formula; symmetry; case; method; remark; result
Mo interstitial in a-MgSiO3; -; q = +3 e, Fermi level in mid-gap, arithmetic mean over the global-minimum sites of the cells; PBEsol on r2SCAN geometries; "not checked against measurements; a learned potential made the glass"; "incorporation energy with respect to bulk Mo 3.35 eV; solution energy relative to an isolated Mo atom -3.77 eV"
nickel silicide NiSi2; Fm-3m, no. 225; W substitutional on Si (W_{Si}); optB86b-vdW on r2SCAN geometries; not checked against measurements; dissolution energy of W with elemental bulk W and Si as reference states 1.64 eV
Ti3SiC2; P63/mmc, no. 194; Os substitutional on Si (Os_{Si}); r2SCAN; not checked against measurements; dissolution energy of Os with elemental bulk Os and Si as reference states 1.03 eV
RuTi; Pm-3m; Cl trapped at a vacancy of Ti, Cl next to 8 Ru and 5 Ti, including the vacancy's formation, Cl taken from HCl with release of H2, removed Ti referred to the pure element; r2SCAN+rVV10 on rescaled r2SCAN geometries; not checked against measurements; "solution energy without ZPE correction 5.54 eV; ZPE-corrected solution energy (ZPE from r2SCAN) 5.53 eV"
an extra Ru atom in amorphous Ge2As3Se5; -; charge 0, mean over cells' lowest sites; PBEsol on r2SCAN geometries; "not checked against measurements; a learned potential made the glass; the guest binds to a flaw of the glass in some cells; the glass settled further in some cells"; "incorporation energy with respect to bulk Ru -0.29 eV; solution energy relative to an isolated Ru atom -8.06 eV"
zirconium nitride ZrN; Fm-3m, no. 225; Os interstitial (Os_{i}); optB86b-vdW on r2SCAN geometries; "not checked against measurements; it pushes an atom of N off its site"; E_sol(Os) vs. bulk Os 9.96 eV
tungsten carbide W2C; P-31m, no. 162; Mg substitutional on W (Mg_{W}); r2SCAN; not checked against measurements; dissolution energy of Mg with elemental bulk Mg and W as reference states -0.01 eV
Ca interstitial in a-La2O3; -; q = +2 e, Fermi level in mid-gap, arithmetic mean over the global-minimum sites of the cells; DD-PBE0 on r2SCAN geometries; "not checked against measurements; a learned potential made the glass; the glass settled further in some cells"; solution energy relative to an isolated Ca atom -5.61 eV
Ti2AlC; P63/mmc; Fe on Ti's site; r2SCAN; not checked against measurements; dissolution energy of Fe with elemental bulk Fe and Ti as reference states 2.25 eV
Ni2Al3; P-3m1; Ag on Al's site, the lowest of the inequivalent sites; optB86b-vdW on r2SCAN geometries; not checked against measurements; dissolution energy of Ag with elemental bulk Ag and Al as reference states 1.62 eV
zirconium carbide ZrC; Fm-3m, no. 225; Cd substitutional on C (Cd_{C}); PBEsol on r2SCAN geometries; not checked against measurements; heat of solution of cadmium (references: bulk Cd, diamond-phase carbon) 4.89 eV
Ti2CN; I41/amd, no. 141; Be substitutional on N (Be_{N}), ordered alloy; r2SCAN; not checked against measurements; defect formation energy of dissolved Be, chemical potentials set by bulk Be and N2 5.34 eV